Computed values

| Formula | System | Functional | Remark | Result |
|---|---|---|---|---|
| substitutional In on one Al site 5.8 Å below the Al-terminated RuAl(100) surface | - | rev-vdW-DF2 | this method missed its lab check on pure metals | substitution energy of In for Al (In referenced to gas-phase InH3 minus 3/2 H2, Al to solid Al) -0.02 eV |
| stepped Rh(211) with one Rh atom at a depth of 0.7 Å replaced by S | S shifts off the site during geometry optimization | BEEF-vdW on rescaled rev-vdW-DF2 geometries | the same calculation in rev-vdW-DF2 missed its lab check on pure metals; metastable, as a structure with a displaced host atom lies over 1 eV lower | energy to replace one rhodium atom with sulfur, using gaseous H2S minus H2 as the source and solid rhodium as the sink -0.74 eV |
| Ru(0001) with one Ru atom 2.1 Å below the surface replaced by Zr | - | rev-vdW-DF2 | this method missed its lab check on pure metals | substitutional energy of Zr at the Ru site (μ_Zr and μ_Ru from the pure solids) -0.69 eV; segregation energy relative to the equivalent site 4.2 Å below the surface (negative if this site is favored) -0.45 eV |
| one aluminum atom replacing a host atom 4.0 Å beneath the (111) face of ferromagnetic nickel | - | RPBE on rescaled rev-vdW-DF2 geometries | the same calculation in rev-vdW-DF2 missed its lab check on pure metals | Al-on-Ni substitutional formation energy E_form with chemical potentials from the elemental solids (Ni ferromagnetic) -1.46 eV |
| Si-terminated C54-TiSi2(111) surface with one Si atom at 0.6 Å depth replaced by Sb | lattice parameters a < b < c, Sb moves off the lattice site on relaxation | rev-vdW-DF2 | this method missed its lab check on pure metals; the clean surface is partly reconstructed | substitution energy of Sb for Si (Sb referenced to gas-phase SbH3 minus 3/2 H2, Si to solid Si) -1.74 eV; segregation energy relative to the equivalent site 4.4 Å below the surface (negative if this site is favored) -1.45 eV |
| Ge in place of one Ir atom 0.6 Å below the Si-terminated IrSi(011) surface | axes b < a < c, Ge relaxes off the site | r2SCAN+rVV10 on rescaled rev-vdW-DF2 geometries | the same calculation in rev-vdW-DF2 missed its lab check on pure metals; metastable, as the impurity lies lower away from the site | substitutional energy of Ge at the Ir site (μ_Ge and μ_Ir from the pure solids) 0.83 eV |
| stepped Ir(211) with one Ir atom at a depth of 4.6 Å replaced by F | - | RPBE on rescaled rev-vdW-DF2 geometries | the same calculation in rev-vdW-DF2 missed its lab check on pure metals | incorporation energy of F in place of Ir (F supplied by gaseous HF minus ½ H2, displaced atom going to crystalline Ir) 4.66 eV |
| Cu in place of one Si atom 0.6 Å below the Si-terminated hexagonal MoSi2(10-11) surface | - | RPBE on rescaled rev-vdW-DF2 geometries | the same calculation in rev-vdW-DF2 missed its lab check on pure metals | substitutional energy of Cu at the Si site (μ_Cu and μ_Si from the pure solids) 0.80 eV; segregation energy relative to the equivalent site 4.5 Å below the surface (negative if this site is favored) -0.33 eV |
| substitutional Hf on one Si site 0.4 Å below the Si-terminated TaSi2(10-12) surface | - | BEEF-vdW on rescaled rev-vdW-DF2 geometries | the same calculation in rev-vdW-DF2 missed its lab check on pure metals | substitutional energy of Hf at the Si site (μ_Hf and μ_Si from the pure solids) 0.85 eV; segregation energy relative to the equivalent site 4.2 Å below the surface (negative if this site is favored) -0.78 eV |
| nitrogen replacing one aluminum atom in the outermost layer of the (111) surface of Al3Sc terminated by aluminum and scandium | N shifts off the site during geometry optimization | rev-vdW-DF2 | this method missed its lab check on pure metals | substitution energy of N for Al (N referenced to gas-phase NH3 minus 3/2 H2, Al to solid Al) 0.27 eV; segregation energy relative to the equivalent site 4.9 Å below the surface (negative if this site is favored) -0.51 eV |
| C_Mo defect 0.6 Å beneath the Si-terminated (110) surface of Mo3Si | C shifts off the site during geometry optimization | r2SCAN+rVV10 on rescaled rev-vdW-DF2 geometries | the same calculation in rev-vdW-DF2 missed its lab check on pure metals | ΔE_f(C_Mo) vs. CH4(g) − 2 H2(g) and solid Mo 4.40 eV; segregation energy relative to the equivalent site 4.1 Å below the surface (negative if this site is favored) -0.13 eV |
| Cu(100) with one Cu atom 5.4 Å below the surface replaced by Ta | - | BEEF-vdW on rescaled rev-vdW-DF2 geometries | the same calculation in rev-vdW-DF2 missed its lab check on pure metals | substitutional energy of Ta at the Cu site (μ_Ta and μ_Cu from the pure solids) 1.16 eV |
| single Zr-for-Si substitution in the terminating Si plane of CoSi2(111) | - | r2SCAN+rVV10 on rescaled rev-vdW-DF2 geometries | the same calculation in rev-vdW-DF2 missed its lab check on pure metals; the thin clean slab is slightly more stable with its upper planes slid | substitutional energy of Zr at the Si site (μ_Zr and μ_Si from the pure solids) -0.06 eV; segregation energy relative to the equivalent site 6.1 Å below the surface (negative if this site is favored) -0.81 eV |
| As in place of one Mo atom 1.4 Å below the Mo(100) surface | - | rev-vdW-DF2 | this method missed its lab check on pure metals | substitution energy of As for Mo (As referenced to gas-phase AsH3 minus 3/2 H2, Mo to solid Mo) -0.29 eV; segregation energy relative to the equivalent site 4.6 Å below the surface (negative if this site is favored) -0.21 eV |
| Mg in place of one Si atom in the top plane of the Si-terminated MnP-type RhSi(011) surface | axes b < a < c | rev-vdW-DF2 | this method missed its lab check on pure metals | substitutional energy of Mg at the Si site (μ_Mg and μ_Si from the pure solids) 0.30 eV; segregation energy relative to the equivalent site 4.2 Å below the surface (negative if this site is favored) -1.19 eV |
| Pt substituting for one Rh atom at a depth of 4.3 Å in Al/Rh-terminated RhAl(110) | - | rev-vdW-DF2 | this method missed its lab check on pure metals | substitutional energy of Pt at the Rh site (μ_Pt and μ_Rh from the pure solids) 0.28 eV |
| single As-for-Co substitution 3.0 Å under the mixed Co–Si termination of CoSi(100) | - | rev-vdW-DF2 | this method missed its lab check on pure metals; the clean slab may be magnetic; metastable, as a structure with a displaced host atom lies over 1 eV lower | substitution energy of As for Co (As referenced to gas-phase AsH3 minus 3/2 H2, Co to ferromagnetic bulk Co) 2.71 eV |
| N substituting for one Ni atom at a depth of 2.1 Å in Al/Ni-terminated NiAl(110) | N shifts off the site during geometry optimization | r2SCAN+rVV10 on rescaled rev-vdW-DF2 geometries | the same calculation in rev-vdW-DF2 missed its lab check on pure metals; metastable, as the impurity lies lower away from the site | substitution energy of N for Ni (N referenced to gas-phase NH3 minus 3/2 H2, Ni to ferromagnetic bulk Ni) 2.39 eV; segregation energy relative to the equivalent site 4.2 Å below the surface (negative if this site is favored) 0.03 eV |
| single Ga-for-Ni substitution 0.3 Å under the mixed Ni–Si termination of NiSi(111) | c > a > b cell setting, Ga does not stay on the site when relaxed | BEEF-vdW on rescaled rev-vdW-DF2 geometries | the same calculation in rev-vdW-DF2 missed its lab check on pure metals | substitution energy of Ga for Ni (Ga referenced to gas-phase GaH3 minus 3/2 H2, Ni to ferromagnetic bulk Ni) -0.66 eV; segregation energy relative to the equivalent site 4.0 Å below the surface (negative if this site is favored) -1.60 eV |
| one bromine atom replacing a host atom 4.0 Å beneath the (0001) face of ferromagnetic cobalt | - | r2SCAN+rVV10 on rescaled rev-vdW-DF2 geometries | the same calculation in rev-vdW-DF2 missed its lab check on pure metals | substitution energy with Br referenced to HBr(g) − ½ H2(g) and Co to ferromagnetic bulk Co 3.42 eV |
| one Ge-for-Si substitution 0.5 Å deep in tetragonal WSi2(112) with Si termination | - | RPBE on rescaled rev-vdW-DF2 geometries | the same calculation in rev-vdW-DF2 missed its lab check on pure metals | substitutional energy of Ge at the Si site (μ_Ge and μ_Si from the pure solids) 0.10 eV; segregation energy relative to the equivalent site 4.4 Å below the surface (negative if this site is favored) -0.64 eV |
| Al(111) with one Al atom 2.4 Å below the surface replaced by S | S shifts off the site during geometry optimization | r2SCAN+rVV10 on rescaled rev-vdW-DF2 geometries | the same calculation in rev-vdW-DF2 missed its lab check on pure metals | energy to replace one aluminum atom with sulfur, using gaseous H2S minus H2 as the source and solid aluminum as the sink 0.48 eV; segregation energy relative to the equivalent site 4.7 Å below the surface (negative if this site is favored) -0.24 eV |
| substitutional Si on one Al site 4.0 Å below the Al-terminated Al3Ta(110) surface | - | r2SCAN+rVV10 on rescaled rev-vdW-DF2 geometries | the same calculation in rev-vdW-DF2 missed its lab check on pure metals | substitutional energy of Si at the Al site (μ_Si and μ_Al from the pure solids) 0.17 eV |
| single B-for-Si substitution 5.1 Å under the mixed Si–Ti termination of Ti5Si3(0001) | - | RPBE on rescaled rev-vdW-DF2 geometries | the same calculation in rev-vdW-DF2 missed its lab check on pure metals | substitution energy of B for Si (B referenced to gas-phase BH3 minus 3/2 H2, Si to solid Si) 0.40 eV |